Computed values

r²SCAN predicts that LaAuAl in C2/m has a mean distance from the Au site to its 7 nearest neighbours of 2.954 Å.